Simulation summary

Calculations on ordered Sr3As0.5P0.5Sb (Pmm2, No. 25) with PET-MAD-S 1.6+D3(BJ) (machine-learned potential) yield a transverse wave speed c_T in a polycrystalline solid of 2.362 km s⁻¹ and an elastic-constant Debye temperature T_D of 239.9 K.
Calculations on ordered AuCuAl0.5In1.5Te4 (C2, No. 5) with PET-OMat-S (machine-learned potential) yield a transverse wave speed c_T in a polycrystalline solid of 1.643 km s⁻¹ and an elastic-constant Debye temperature T_D of 172.9 K.
Calculations on Co8Al (I4/mmm, No. 139) with DFT (PBEsol) yield a transverse wave speed c_T in a polycrystalline solid of 3.479 km s⁻¹ and an elastic-constant Debye temperature T_D of 525.8 K.
Calculations on Y5AgSeS3 (Cm, No. 8) with PET-MAD-S 1.6 (machine-learned potential) yield a transverse wave speed c_T in a polycrystalline solid of 2.508 km s⁻¹ and an elastic-constant Debye temperature T_D of 294.8 K.
Calculations on In5SnSbAs2Te (P1, No. 1) with PET-OMat-S (machine-learned potential) yield a transverse wave speed c_T in a polycrystalline solid of 1.877 km s⁻¹ and an elastic-constant Debye temperature T_D of 192.0 K.
Calculations on Na2LaSbS4 (P2/m, No. 10) with HSEsol yield a transverse wave speed c_T in a polycrystalline solid of 2.657 km s⁻¹ and an elastic-constant Debye temperature T_D of 306.5 K.
With DFT (PBEsol), we obtain for ordered AlP0.5As0.5 (I-42d, No. 122) a transverse wave speed c_T in a polycrystalline solid of 3.724 km s⁻¹ and an elastic-constant Debye temperature T_D of 442.8 K.
With SevenNet-l3i5 (machine-learned potential), we obtain for V4CrMo4 (C2/m, No. 12) a transverse wave speed c_T in a polycrystalline solid of 2.360 km s⁻¹ and an elastic-constant Debye temperature T_D of 328.6 K.
Calculations on ordered B2CSe0.25S0.75 (C2, No. 5) with MACE-MPA-0 (machine-learned potential) yield a transverse wave speed c_T in a polycrystalline solid of 6.034 km s⁻¹ and an elastic-constant Debye temperature T_D of 941.0 K.
Calculations on SrY3Pd4 (Cm, No. 8) with PET-MAD-S 1.6 (machine-learned potential) yield a transverse wave speed c_T in a polycrystalline solid of 1.869 km s⁻¹ and an elastic-constant Debye temperature T_D of 218.4 K.
Calculations on Li6AgPdGa4Al6 (P-62m, No. 189) with HSE06 hybrid DFT yield a transverse wave speed c_T in a polycrystalline solid of 2.899 km s⁻¹ and an elastic-constant Debye temperature T_D of 383.1 K.
Calculations on Li3Ta2NbCo3Al3 (Imm2, No. 44) with DFT (PBEsol) yield a transverse wave speed c_T in a polycrystalline solid of 3.662 km s⁻¹ and an elastic-constant Debye temperature T_D of 516.7 K.
With DFT (PBEsol), we obtain for EuRu2Si2 (I4/mmm, No. 139) a transverse wave speed c_T in a polycrystalline solid of 3.012 km s⁻¹ and an elastic-constant Debye temperature T_D of 388.7 K.
Calculations on TaTi3Mo5 (Cm, No. 8) with PET-OMat-S (machine-learned potential) yield a transverse wave speed c_T in a polycrystalline solid of 2.023 km s⁻¹ and an elastic-constant Debye temperature T_D of 269.5 K.
Calculations on BaVNiP2 (I-4m2, No. 119) with r2SCAN meta-GGA yield a transverse wave speed c_T in a polycrystalline solid of 2.915 km s⁻¹ and an elastic-constant Debye temperature T_D of 358.4 K.
Calculations on MoW2Mn6Si3 (C2/m, No. 12) with r2SCAN meta-GGA yield a transverse wave speed c_T in a polycrystalline solid of 3.914 km s⁻¹ and an elastic-constant Debye temperature T_D of 567.8 K.